First-principles data

Crystal, Case, Method, Remark, Result
a-Si3N4 surface bearing 4.3 NH2 groups and 4.3 NH groups per nm², "Mo(C6H6)2 adsorbed on a full inhibitor layer of acetylacetone (enol) (bound by Hacac + NH2* → C5H7O2* + NH3; 3.4 per nm²), less one molecule per cell,, surface cell area 1.16 nm²", transition-state theory on optB88-vdW//r2SCAN+rVV10, not checked against measurements; a structure isn't fully relaxed; one patch of a glass that a learned potential made; the slab has a lower form; with estimated vibrations, activation energy of non-dissociative desorption at 250 °C (Arrhenius) 0.80 eV; log10 of the molecular desorption rate constant in s⁻¹ at 150 °C 6.9; log10 of the molecular desorption rate constant in s⁻¹ at 250 °C 8.7; log10 of the molecular desorption rate constant in s⁻¹ at 350 °C 9.9
a-HfO2 with a surface OH coverage of 6.7 per nm², "HfCl4 adsorbed on a full inhibitor layer of methanethiol (bound by MeSH + OH* → CH3S* + H2O; 3.3 per nm²), surface cell area 1.19 nm²", transition-state theory on optB88-vdW//r2SCAN+rVV10, not checked against measurements; one patch of a glass that a learned potential made; with estimated vibrations, activation energy of non-dissociative desorption at 250 °C (Arrhenius) 1.43 eV; log10 of the molecular desorption rate constant in s⁻¹ at 150 °C 0.7; log10 of the molecular desorption rate constant in s⁻¹ at 250 °C 3.9; log10 of the molecular desorption rate constant in s⁻¹ at 350 °C 6.1
"bare cubic TaN(100), distorted", "3-hexyne adsorbed, surface cell area 1.54 nm²", transition-state theory on rev-vdW-DF2//r2SCAN+rVV10, not checked against measurements; a structure isn't fully relaxed; its electronic state is in doubt; the ideal slab's distortion is peculiar to this cell, activation energy of non-dissociative desorption at 250 °C (Arrhenius) 2.01 eV; log10 of the molecular desorption rate constant in s⁻¹ at 150 °C -5.8; log10 of the molecular desorption rate constant in s⁻¹ at 250 °C -1.2; log10 of the molecular desorption rate constant in s⁻¹ at 350 °C 1.9; log10 of the molecular desorption rate constant in s⁻¹ at 450 °C 4.1
a-SiO2 with a surface OH coverage of 4.1 per nm², "tris(cyclopentadienyl)lanthanum adsorbed on a full inhibitor layer of (dimethylamino)trimethylsilane (bound by SiMe3(NMe2) + H* → SiC3H9* + C2H7N; 2.8 per nm²), less one molecule per cell,, surface cell area 1.45 nm²", transition-state theory on ωB97M-V//r2SCAN+rVV10, not checked against measurements; one patch of a glass that a learned potential made; the slab has a lower form; with estimated vibrations, activation energy of non-dissociative desorption at 250 °C (Arrhenius) 1.09 eV; log10 of the molecular desorption rate constant in s⁻¹ at 150 °C 4.5; log10 of the molecular desorption rate constant in s⁻¹ at 250 °C 7.0; log10 of the molecular desorption rate constant in s⁻¹ at 350 °C 8.7